Simulation summary

According to DFT (r2SCAN), a Ga DB (As_2O back-bonded) near Al2O3/GaAs(001) with Ga termination (0.8 Å into the GaAs from interface 1, the upper cation-terminated (001) face of GaAs against Al2O3, total charge +1, reaction: Ga-H + H in a bond of the channel → bare Ga + H2) (remark: one path at one site in one model; the bonds that change differ from those named; the reactants have a lower arrangement; not checked against measurements) has an energy of the initial state relative to the neutral dangling bond alone, H2 in the gas and a hole at the valence edge of GaAs of -0.37 eV. At the HISS level, a gallium dangling bond back-bonded to three arsenic atoms near the interface of HfO2 with the (110) surface of GaAs (1.0 Å into the GaAs from interface 2, the lower (110) face of GaAs against HfO2, total charge +1, reaction: Ga-H + H in a bond of the channel → bare Ga + H2) (remark: one path at one site in one model; the bonds that change differ from those named; not checked against measurements) shows an energy of the initial state relative to the neutral dangling bond alone, H2 in the gas and a hole at the valence edge of GaAs of -1.63 eV, an energy of the transition state relative to the neutral dangling bond alone, H2 in the gas and a hole at the valence edge of GaAs of -0.32 eV and an energy of the final state relative to the neutral dangling bond alone, H2 in the gas and a hole at the valence edge of GaAs of -1.16 eV.